compound, space group, method, remark, result
RbCoAsCl6, C2, r2SCAN+U+rVV10, -, me* 47.00 m0
AuGeF₆, No. 2, r2SCAN+rVV10, -, CB effective mass mn* within the layers 30 m0; DOS effective mass md* of the conduction band 24 m0; effective density of states in the conduction band at 300 K 2.9e+21 per cm³; spacing of the two lowest conduction bands in the spin channel of the CBM 1.57 eV; mh* (DOS) 29 m0; effective density of states for holes at T = 300 K 3.9e+21 per cm³
Fe₃Rh₄, No. 139, DFT-r2SCAN, "metallic, and in good metals electrons carry most of the heat", bulk/shear modulus ratio 2.37; longitudinal wave velocity 5.70 km s⁻¹; transverse speed of sound 2.96 km s⁻¹; vm 3.32 km s⁻¹; θ_Debye 415 K; minimum phonon thermal conductivity 1.1 W/m·K
YNiIn₄, No. 63, DFT-r2SCAN, -, average Bader charge of Y 1.60 e; average Bader charge of Ni -0.73 e; average Bader charge of In -0.22 e
C8H8B2F4, P21/c, r2SCAN+rVV10, -, elastic stiffness C46 -1.6 GPa
Y₂NiPt₃Ga₂, No. 156, DFT-r2SCAN, -, L* (CIELAB colour) 79; CIELAB a* 0.00; b* value 9; C* 9
Ba6Mn5OS15, C2221, DFT-r2SCAN, -, electron effective mass along a 1.9 m0; electron mass parallel to the b-axis 3.3 m0; conduction-band effective mass along c 16 m0
Y₂HfNbN₄, No. 10, DFT-r2SCAN, -, formation enthalpy -1.76 eV/atom
Pd₅Zn₄In, No. 123, DFT-r2SCAN, -, nearest-neighbour bond length d(Pd–Zn) 2.62 Å; nearest-neighbour bond length d(Pd–In) 2.84 Å
Sr5CaAl2O8F2, Fmm2, DFT-r2SCAN, -, energy separation ΔE to the next valence band 0.01 eV
Rb(H₂SO₄)(HSO₄), No. 14, DFT-r2SCAN, -, bulk modulus 16 GPa
La₃NiGa₅, No. 189, DFT-r2SCAN, -, average Bader charge of La 1.32 e; average Bader charge of Ni -0.70 e; average Bader charge of Ga -0.65 e